Relaxed structures from a DFT study of interstitial Ni at the In core of the 90° Shockley partial in InP (F-43m)

They can include metastable forms and reference structures, such as a clean host or a free molecule. Learned potentials proposed many of the starting structures, and made any amorphous part.

The defect in the dipole's cell (In288NiP288, charge +3, net moment 1 μB), relaxed in r2SCAN:
577
Lattice="20.4103 -20.5032 0.021 22.9027 20.5032 -0.0398 0 0 16.707" pbc="T T T"
P 11.414 -10.68 0.026
P 18.671 -10.675 0.008
In 21.084 -9.82 0.005
P 21.132 -7.259 0.001
P 28.3 -7.252 0.002
In 8.935 -6.415 0.016
In 23.541 -6.392 -0.001
In 30.699 -6.414 0.024
P 8.837 -3.854 0.016
P 30.781 -3.852 0.007
P 37.697 -3.922 -0.004
In 3.958 -2.989 0.003
In 8.079 0.411 0.041
P 36.881 2.935 -0.01
P 7.881 2.975 0.012
In 10.205 3.921 0.041
P 24.587 6.421 -0.01
P 31.877 6.355 0.038
P 10.246 6.452 -0.004
P 17.431 6.454 0.002
In 34.303 7.237 -0.006
In 12.647 7.274 0.004
In 19.83 7.294 -0.007
In 27.011 7.26 -0.003
P 12.643 9.806 0
P 19.835 9.84 0.001
P 27.042 9.82 -0.008
In 15.04 10.644 0.036
In 22.233 10.698 -0.011
In 29.463 10.662 0.007
P 29.427 13.227 -0.012
P 22.18 13.255 -0.018
In 17.393 14.036 -0.005
In 24.584 14.103 -0.023
In 19.644 17.498 -0.036
In 11.257 -2.992 0.074
In 31.862 3.776 0.109
P 15.005 13.187 0.089
In 33.187 -3.077 0.287
P 10.413 -0.555 0.412
P 33.939 -0.608 0.898
P 36.013 -0.624 1.738
P 12.751 -3.777 2.034
P 30.039 -0.49 2.002
P 15.717 -0.41 1.974
P 22.925 -0.427 2.045
In 18.161 0.44 2.032
In 40.88 0.449 2.026
In 25.373 0.451 1.985
In 23.23 17.517 2.046
P 22.894 20.07 2.021
P 17.632 -17.508 2.085
In 20.037 -16.647 2.088
P 19.913 -14.093 2.093
P 27.067 -14.051 2.082
In 15.027 -13.274 2.099
In 22.314 -13.235 2.091
P 15.032 -10.691 2.097
P 22.282 -10.679 2.089
P 29.439 -10.65 2.087
In 31.851 -9.871 2.095
In 10.206 -9.796 2.119
In 17.458 -9.829 2.098
In 24.678 -9.811 2.089
P 17.512 -7.257 2.098
P 24.715 -7.258 2.085
P 31.842 -7.341 2.094
P 10.222 -7.207 2.103
In 12.667 -6.364 2.073
In 19.94 -6.407 2.09
In 27.114 -6.409 2.084
P 27.22 -3.853 2.071
P 5.2 -3.844 2.104
P 20.087 -3.843 2.085
In 36.518 -3.135 2.1
In 22.516 -2.969 2.073
In 29.617 -3.03 2.09
In 7.605 -2.935 2.112
In 15.249 -2.949 2.05
In 4.632 0.432 2.096
P 4.352 2.983 2.073
P 11.403 3.045 2.107
P 18.476 2.985 2.071
P 25.693 2.995 2.057
In 35.545 3.713 2.078
In 28.153 3.823 2.069
In 6.701 3.911 2.068
In 13.793 3.9 2.078
In 20.886 3.858 2.07
P 35.506 6.31 2.069
P 13.826 6.439 2.092
P 20.991 6.411 2.081
P 28.231 6.389 2.08
In 30.668 7.225 2.131
In 9.035 7.323 2.057
In 16.23 7.268 2.092
In 23.396 7.28 2.08
P 16.237 9.809 2.116
P 23.425 9.837 2.08
P 30.695 9.807 2.097
In 18.632 10.67 2.091
In 25.837 10.687 2.079
P 18.585 13.22 2.092
P 25.798 13.248 2.07
In 20.972 14.092 2.074
In 28.21 14.1 2.076
P 20.844 16.649 2.055
In 34.225 -6.524 2.223
P 7.025 -0.422 2.178
P 33.03 2.885 2.248
P 34.167 -3.99 2.409
In 32.347 0.418 2.643
In 10.855 0.594 2.633
P 39.593 -0.429 4.049
In 28.816 0.431 4.036
In 37.103 0.43 3.987
P 26.424 -0.434 4.126
In 21.74 0.443 4.14
In 8.388 0.622 4.106
P 36.856 2.971 4.146
In 39.295 3.838 4.128
In 24.489 3.858 4.148
In 10.208 4.059 4.109
P 24.439 16.648 4.14
In 19.646 17.534 4.132
P 21.219 -17.517 4.184
In 23.605 -16.644 4.189
P 16.277 -14.104 4.183
P 23.499 -14.096 4.186
In 18.695 -13.246 4.181
In 25.882 -13.226 4.182
P 11.417 -10.697 4.199
P 18.674 -10.684 4.181
P 25.847 -10.681 4.18
In 13.834 -9.804 4.186
In 21.086 -9.829 4.179
In 28.237 -9.843 4.178
P 21.134 -7.268 4.175
P 28.243 -7.309 4.176
P 13.866 -7.219 4.183
In 30.657 -6.575 4.188
In 16.306 -6.374 4.179
In 23.54 -6.4 4.173
In 9.015 -6.284 4.187
P 30.638 -4.056 4.163
P 37.71 -3.893 4.202
P 16.42 -3.795 4.174
P 23.676 -3.843 4.163
P 9.04 -3.664 4.172
In 3.935 -2.997 4.182
In 11.598 -3.018 4.191
In 18.894 -2.971 4.167
In 26.083 -2.981 4.158
P 12.454 -0.564 4.191
P 3.534 -0.453 4.199
P 19.28 -0.425 4.158
In 1.128 0.438 4.168
In 14.785 0.47 4.15
P 29.344 2.948 4.181
P 14.938 3.009 4.158
P 22.061 2.99 4.156
P 7.864 3.131 4.166
In 17.339 3.868 4.163
P 31.871 6.344 4.243
P 17.405 6.413 4.179
P 24.602 6.419 4.161
P 10.242 6.566 4.161
In 34.304 7.218 4.165
In 12.655 7.326 4.162
In 19.808 7.269 4.168
In 27.025 7.275 4.164
P 19.825 9.818 4.175
P 27.069 9.845 4.163
P 12.643 9.854 4.175
In 15.055 10.638 4.21
In 22.223 10.685 4.168
In 29.491 10.713 4.176
P 22.173 13.24 4.162
P 29.497 13.299 4.157
In 17.399 14.057 4.186
In 24.574 14.093 4.156
In 31.844 3.765 4.332
P 15.03 13.171 4.264
In 32.925 -3.114 4.487
P 32.248 -0.627 5.123
P 30.168 -0.625 5.943
In 11.306 0.637 6.036
P 36.134 -0.494 6.132
P 20.09 -3.841 6.249
In 29.579 -3.117 6.236
In 7.643 -2.93 6.241
P 7.221 -0.379 6.186
P 22.891 -0.426 6.241
In 4.769 0.445 6.23
In 40.828 0.439 6.154
In 25.318 0.462 6.235
P 4.391 2.988 6.25
P 25.666 3.004 6.249
P 11.39 3.136 6.189
In 13.805 3.935 6.221
In 20.895 3.858 6.247
In 28.113 3.852 6.241
P 13.829 6.465 6.244
In 23.403 7.279 6.249
P 25.811 13.255 6.24
In 20.975 14.101 6.247
In 28.225 14.113 6.239
P 20.841 16.659 6.224
In 23.228 17.524 6.225
P 22.864 20.074 6.208
P 17.604 -17.513 6.265
In 20.018 -16.656 6.272
P 19.901 -14.1 6.275
P 27.076 -14.033 6.287
In 15.072 -13.233 6.276
In 22.305 -13.243 6.277
P 15.052 -10.664 6.275
P 22.274 -10.687 6.272
P 29.443 -10.63 6.276
In 10.207 -9.797 6.283
In 17.474 -9.815 6.268
In 24.67 -9.822 6.27
In 31.854 -9.848 6.289
P 24.704 -7.27 6.264
P 31.845 -7.315 6.298
P 10.221 -7.204 6.278
P 17.52 -7.247 6.259
In 12.67 -6.379 6.301
In 19.947 -6.402 6.26
In 27.104 -6.438 6.27
P 27.185 -3.887 6.258
P 5.229 -3.824 6.257
P 12.756 -3.793 6.336
In 15.246 -2.951 6.296
In 22.518 -2.971 6.251
In 36.512 -3.04 6.274
In 18.162 0.442 6.286
P 18.48 2.985 6.255
In 35.641 3.838 6.277
In 6.732 3.934 6.267
P 20.994 6.413 6.255
P 28.219 6.411 6.261
P 35.557 6.398 6.255
In 9.039 7.345 6.256
In 16.238 7.277 6.269
In 30.653 7.252 6.307
P 16.241 9.816 6.298
P 23.433 9.838 6.253
P 30.691 9.827 6.271
In 18.638 10.664 6.264
In 25.845 10.691 6.251
P 18.595 13.211 6.265
In 34.239 -6.51 6.366
P 15.693 -0.401 6.359
P 33.218 2.94 6.428
P 34.193 -3.97 6.483
In 33.849 0.466 6.815
P 10.605 -0.499 8.155
P 26.626 -0.427 8.24
In 29.12 0.44 8.182
In 37.368 0.407 8.17
P 23.688 -3.834 8.339
In 11.302 -3.016 8.322
In 18.922 -2.994 8.35
In 26.096 -2.954 8.339
P 39.758 -0.449 8.283
In 1.191 0.434 8.331
In 21.738 0.446 8.334
P 36.881 2.937 8.347
P 7.933 3.025 8.329
P 22.051 2.992 8.343
P 29.381 2.979 8.305
P 14.95 3.148 8.342
In 17.375 3.911 8.341
In 24.478 3.87 8.338
In 39.295 3.852 8.329
In 10.264 3.981 8.306
P 24.587 6.424 8.345
P 10.251 6.502 8.324
In 34.302 7.235 8.346
In 12.655 7.302 8.334
In 19.83 7.292 8.345
P 12.649 9.829 8.343
P 27.047 9.828 8.346
In 22.238 10.703 8.341
P 29.439 13.244 8.336
P 22.19 13.261 8.336
In 17.397 14.041 8.348
In 24.595 14.113 8.329
P 24.476 16.674 8.309
In 19.646 17.5 8.321
P 21.237 -17.521 8.354
In 23.625 -16.653 8.362
P 16.279 -14.092 8.371
P 23.515 -14.096 8.363
In 18.697 -13.237 8.364
In 25.887 -13.188 8.369
P 11.413 -10.683 8.377
P 18.672 -10.675 8.36
P 25.872 -10.643 8.363
In 13.838 -9.822 8.375
In 21.085 -9.821 8.359
In 28.268 -9.793 8.368
P 21.134 -7.261 8.351
P 13.889 -7.246 8.377
P 28.3 -7.245 8.362
In 8.948 -6.394 8.367
In 16.328 -6.409 8.359
In 23.543 -6.395 8.352
In 30.7 -6.413 8.376
P 30.78 -3.851 8.36
P 37.699 -3.918 8.351
P 8.862 -3.823 8.356
P 16.468 -3.843 8.355
In 3.981 -2.972 8.352
P 19.313 -0.451 8.357
P 3.664 -0.417 8.367
In 8.199 0.477 8.368
P 17.427 6.449 8.356
P 31.876 6.354 8.391
In 27.012 7.266 8.351
P 19.839 9.84 8.355
In 15.048 10.656 8.386
In 29.467 10.675 8.36
P 15.008 13.197 8.441
In 14.66 0.641 8.454
In 31.862 3.775 8.462
In 33.186 -3.076 8.639
P 33.935 -0.607 9.251
In 11.953 0.648 9.945
P 36.008 -0.623 10.092
In 25.395 0.452 10.329
P 17.639 -17.506 10.441
In 20.047 -16.646 10.445
P 19.915 -14.093 10.448
P 27.09 -14.057 10.444
In 22.315 -13.235 10.448
P 22.283 -10.679 10.445
P 29.449 -10.662 10.449
In 31.854 -9.867 10.445
P 24.716 -7.257 10.441
P 31.842 -7.338 10.447
In 19.944 -6.415 10.443
In 27.115 -6.408 10.445
In 12.659 -6.32 10.431
P 20.097 -3.854 10.439
P 27.221 -3.853 10.428
P 12.721 -3.717 10.387
In 15.242 -2.971 10.418
In 22.524 -2.972 10.426
In 29.619 -3.031 10.445
P 30.04 -0.491 10.353
P 22.956 -0.433 10.383
In 18.175 0.442 10.445
In 40.889 0.452 10.38
P 4.407 2.975 10.428
P 18.461 2.987 10.439
P 25.7 2.998 10.41
P 11.448 3.111 10.367
In 35.542 3.715 10.432
In 28.158 3.827 10.421
In 6.751 3.907 10.401
In 20.879 3.86 10.431
In 13.808 4.016 10.438
P 35.504 6.312 10.424
P 20.988 6.414 10.437
P 28.234 6.393 10.432
P 13.846 6.528 10.438
In 9.059 7.309 10.419
In 16.26 7.3 10.448
In 23.396 7.285 10.434
P 23.43 9.844 10.433
P 30.698 9.813 10.448
In 18.645 10.684 10.445
In 25.843 10.699 10.432
P 18.593 13.232 10.445
P 25.814 13.263 10.422
In 20.981 14.1 10.427
In 28.229 14.12 10.427
P 20.855 16.655 10.408
In 23.243 17.52 10.397
P 22.906 20.071 10.374
In 15.024 -13.273 10.46
P 15.031 -10.691 10.468
In 10.209 -9.79 10.468
In 17.459 -9.836 10.451
In 24.678 -9.809 10.45
P 17.516 -7.267 10.452
P 10.225 -7.199 10.453
P 5.235 -3.815 10.451
In 36.516 -3.134 10.454
In 7.652 -2.933 10.475
P 15.721 -0.433 10.49
In 4.848 0.438 10.482
In 30.67 7.23 10.483
P 16.25 9.835 10.468
In 34.225 -6.521 10.576
P 7.353 -0.368 10.598
P 33.029 2.885 10.601
P 34.165 -3.987 10.763
In 32.346 0.418 10.998
P 11.963 -0.33 12.315
In 37.097 0.43 12.336
P 39.585 -0.431 12.39
In 28.822 0.433 12.389
P 21.244 -17.516 12.533
In 23.634 -16.648 12.535
P 16.276 -14.106 12.538
P 23.508 -14.099 12.537
In 18.693 -13.247 12.533
In 25.892 -13.232 12.539
P 18.674 -10.686 12.535
P 25.853 -10.687 12.536
In 28.246 -9.856 12.54
In 13.824 -9.774 12.545
In 21.085 -9.83 12.532
P 21.136 -7.271 12.529
P 28.246 -7.319 12.534
P 13.851 -7.177 12.546
In 30.658 -6.579 12.544
In 16.309 -6.389 12.532
In 23.54 -6.398 12.527
In 9.012 -6.308 12.546
P 30.637 -4.059 12.518
P 16.427 -3.822 12.527
P 23.68 -3.842 12.517
P 9.022 -3.702 12.538
In 3.954 -3 12.533
In 18.899 -2.987 12.518
In 26.086 -2.977 12.513
In 11.521 -2.892 12.513
P 19.373 -0.453 12.494
P 3.599 -0.45 12.508
P 26.432 -0.431 12.478
In 1.174 0.441 12.496
In 21.804 0.444 12.481
P 14.88 3.013 12.512
P 22.07 2.994 12.507
P 29.349 2.951 12.533
P 36.854 2.971 12.499
P 7.913 3.094 12.512
In 39.293 3.837 12.48
In 17.298 3.854 12.528
In 24.496 3.863 12.499
In 10.263 3.974 12.473
P 17.398 6.405 12.536
P 24.603 6.423 12.514
P 10.278 6.497 12.506
In 34.305 7.225 12.518
In 12.664 7.343 12.528
In 19.802 7.264 12.525
In 27.026 7.277 12.517
P 19.825 9.816 12.529
P 27.067 9.845 12.516
P 12.64 9.866 12.531
In 22.223 10.686 12.522
In 29.49 10.71 12.529
P 22.178 13.242 12.514
P 29.491 13.293 12.512
In 17.399 14.059 12.539
In 24.58 14.096 12.508
P 24.453 16.653 12.491
In 19.647 17.533 12.482
P 11.415 -10.689 12.551
P 37.711 -3.892 12.554
In 14.521 0.471 12.566
P 31.873 6.348 12.595
In 15.056 10.641 12.565
P 15.029 13.174 12.617
In 8.614 0.631 12.677
In 31.846 3.769 12.685
In 32.924 -3.115 12.842
Ni 11.107 1.28 13.37
P 32.248 -0.628 13.478
P 30.168 -0.624 14.3
P 36.133 -0.497 14.483
P 7.213 -0.435 14.545
In 40.823 0.437 14.486
P 22.856 20.07 14.512
P 17.605 -17.516 14.612
In 20.019 -16.656 14.614
P 19.9 -14.1 14.624
P 27.091 -14.06 14.632
In 15.069 -13.228 14.626
In 22.303 -13.242 14.623
P 15.05 -10.658 14.621
P 22.274 -10.686 14.624
P 29.453 -10.676 14.627
In 10.215 -9.789 14.639
In 17.475 -9.818 14.622
In 24.669 -9.821 14.62
P 17.522 -7.254 14.614
P 24.703 -7.269 14.618
P 10.229 -7.195 14.637
In 19.948 -6.407 14.614
In 27.103 -6.437 14.621
In 12.65 -6.274 14.646
P 27.185 -3.886 14.613
P 5.212 -3.843 14.62
P 20.095 -3.848 14.602
In 29.58 -3.117 14.591
In 7.631 -2.98 14.605
In 22.522 -2.97 14.604
In 36.51 -3.043 14.626
In 15.247 -2.943 14.632
P 15.793 -0.427 14.569
P 22.916 -0.428 14.597
In 4.761 0.442 14.578
In 18.216 0.438 14.566
In 25.336 0.465 14.591
P 4.406 2.984 14.601
P 18.479 2.987 14.601
P 25.673 3.007 14.6
P 11.373 3.079 14.631
In 35.64 3.84 14.63
In 6.761 3.904 14.632
In 20.891 3.858 14.594
In 28.119 3.855 14.593
In 13.784 3.957 14.595
P 20.993 6.413 14.609
P 28.223 6.414 14.613
P 35.555 6.4 14.608
P 13.827 6.481 14.609
In 9.067 7.288 14.61
In 16.238 7.281 14.626
In 23.401 7.277 14.602
P 23.429 9.835 14.608
P 30.696 9.832 14.624
In 18.637 10.665 14.617
In 25.842 10.684 14.605
P 18.594 13.211 14.617
P 25.803 13.247 14.596
In 20.974 14.1 14.599
In 28.217 14.096 14.597
P 20.839 16.657 14.574
In 23.227 17.521 14.573
In 31.852 -9.857 14.654
P 31.843 -7.323 14.656
In 34.237 -6.515 14.722
P 12.699 -3.648 14.687
In 30.657 7.256 14.66
P 16.239 9.819 14.652
P 34.192 -3.975 14.837
P 33.218 2.941 14.782
In 33.85 0.466 15.169
In 12.04 0.625 15.653
In 29.117 0.441 16.54
In 37.371 0.404 16.519
P 26.622 -0.424 16.606
P 39.763 -0.45 16.626
In 14.656 0.611 16.589
P 21.222 -17.521 16.698
In 23.609 -16.648 16.703
P 16.28 -14.093 16.717
P 23.509 -14.093 16.707
In 18.697 -13.238 16.716
In 25.886 -13.194 16.707
P 25.871 -10.648 16.706
In 13.834 -9.806 16.712
In 28.269 -9.801 16.705
P 13.881 -7.224 16.696
In 16.325 -6.403 16.706
P 16.465 -3.84 16.694
P 23.685 -3.831 16.695
In 18.919 -2.989 16.692
In 26.094 -2.952 16.693
P 3.571 -0.441 16.658
P 19.326 -0.45 16.672
In 1.129 0.43 16.651
In 21.744 0.446 16.677
P 22.054 2.991 16.687
P 29.381 2.98 16.661
P 14.975 3.129 16.681
In 17.374 3.92 16.691
In 24.478 3.868 16.688
In 39.294 3.851 16.676
P 24.454 16.661 16.664
